Q: What does r²SCAN+D4 give for Ag2BiAsO6 (C2) (remark: doubtful: it includes the strain energy of another functional's geometry)?
A: The energy of mixing from AgAsO3 and AgBiO3 in the C2/m structure is 21.06 meV/atom.